{"formula": "Hf3Pd5", "sg": "P4/mmm", "xc": "MACE-MPA-0 (machine-learned potential)", "volume per atom [Å3/atom]": 18}
{"formula": "Pd6ZnIn5(010) slab", "sg": "C2/m", "case": "13.7 Å film", "xc": "HISS", "remark": "doubtful: the k-mesh, or the interpolation on it, may be too coarse", "electronic density of states near the Fermi level (within about 0.2 eV) [states/eV per atom]": 0.320}
{"formula": "Ta2NbCN2", "sg": "Cm", "case": "neutral Ta vacancy (site 3 of 4), 36-atom cell", "xc": "r2SCAN+SOC", "electronic density of states near the Fermi level (within about 0.4 eV) [states/eV per atom]": 0.384}
{"formula": "PtNiSb4", "sg": "P2/m", "xc": "r2SCAN", "electronic density of states near the Fermi level (within about 0.2 eV) [states/eV per atom]": 0.329}
{"formula": "CoCr2Te4", "case": "thin film exposing the (001) face, about 12 Å thick (on the ordered crystal's own axes)", "xc": "PBEsol", "work function [eV]": 4.6}
{"formula": "ordered Sn1.5Si1.5N4", "sg": "Pm", "xc": "CAM-B3LYP", "calculated E_gap [eV]": 6.2}
{"formula": "BaPbI", "case": "neutral I vacancy defect in a sheet, 24-atom cell", "xc": "r2SCAN", "distance between the outermost atomic planes [Å]": 9.206, "average outward displacement of the defect's nearest neighbors [Å]": 0.187, "maximum host-atom displacement [Å]": 0.190}
{"formula": "LaZnAs2", "case": "thin film exposing the (100) face, about 8 Å thick (on the ordered crystal's own axes), with Cd for the outermost Zn", "xc": "PBEsol", "work function [eV]": 4.0}
{"formula": "MgZnHfO4", "sg": "Imma", "case": "P substituting for O (next to 2 Hf, 1 Mg and 1 Zn), 1 in 16", "xc": "HSE06", "remark": "doubtful", "calculated width of the largest electronic gap close to EF [eV]": 1.341}
{"formula": "TaCo2Cu", "sg": "P4/mmm", "xc": "PBEsol", "electronic density of states near the Fermi level (within about 0.4 eV) [states/eV per atom]": 0.293}
{"formula": "Fr4RbBr5", "sg": "Immm", "xc": "HSEsol", "calculated direct band gap [eV]": 4.879}
{"formula": "CaPdF5", "sg": "C2/c", "case": "O incorporated on the F sublattice (site 1 of 3), 10% O", "xc": "mBJ", "calculated width of the largest electronic gap close to EF [eV]": 4.819, "calculated gap between the highest occupied and lowest unoccupied levels [eV]": 1.397}
{"formula": "Sc8RuPtPd4Zn2", "sg": "C2/m", "xc": "r2SCAN", "density ρ [g/cc]": 7.074, "mean nearest-neighbour (NN) spacing [Å]": 2.803, "lattice parameter a [Å]": 15.48, "b-axis lattice constant [Å]": 4.643, "lattice constant c [Å]": 8.037, "conventional unit cell angle β [°]": 99.92}
{"formula": "Ti3Ge(110) slab", "sg": "Cmcm", "case": "10.0 Å film", "xc": "LDA", "work function [eV]": 3.5}
{"formula": "Ti3Mo2(0001) slab", "sg": "R-3m", "case": "9.1 Å film", "xc": "PBEsol", "surface energy per unit area [J/m²]": 2.5}
{"formula": "TaPtSe2Te2", "sg": "Pm", "xc": "r2SCAN+D3(BJ)", "lattice parameter a [Å]": 6.247, "b-axis lattice constant [Å]": 3.685, "lattice constant c [Å]": 6.440, "density ρ [g/cc]": 8.840, "mean nearest-neighbour (NN) spacing [Å]": 2.584, "conventional unit cell angle β [°]": 91.03}
{"formula": "AuCu4", "sg": "I4/m", "xc": "PET-OMat-S (machine-learned potential)", "volume per atom [Å3/atom]": 13}
{"formula": "Fe5Co3", "sg": "I4/mmm", "xc": "PET-OMat-S (machine-learned potential)", "volume per atom [Å3/atom]": 11}
{"formula": "Mg2Ge3O8", "sg": "P6_3mc", "case": "neutral O vacancy defect (next to 3 Ge and 1 Mg), 26-atom cell", "xc": "DD-r2SCANH", "calculated width of the largest electronic gap close to EF [eV]": 3.640, "calculated gap between the highest occupied and lowest unoccupied levels [eV]": 3.640}
{"formula": "Pt6Cu8SnPb", "sg": "P-1", "xc": "r2SCAN", "average distance from Pb to its 12 nearest neighbors [Å]": 2.790}
{"formula": "TiMo5Pt2", "sg": "P-4m2", "case": "neutral Ti vacancy defect, 32-atom cell", "xc": "HSE06", "electronic density of states near the Fermi level (within about 0.4 eV) [states/eV per atom]": 0.719}
{"formula": "CsOsNO3", "sg": "Pnma", "case": "F incorporated on the O sublattice (3-fold site), 1 in 12", "xc": "r2SCAN+D3(BJ)-ATM", "net μ_spin per cell [μB]": 1, "highest spin magnetic moment among all atomic sites [μB]": 0.306}
{"formula": "ZrCrB(001) slab", "sg": "P4/nmm", "case": "6.7 Å film", "xc": "PBEsol", "work function [eV]": 3.7}
{"formula": "Au8Sb(110) slab", "sg": "I4/mmm", "case": "12.6 Å film", "xc": "r2SCAN", "mean nearest-neighbour (NN) spacing [Å]": 2.864, "vertical distance between the film's topmost and bottommost nuclei [Å]": 10.64, "closest atom–atom distance [Å]": 2.829}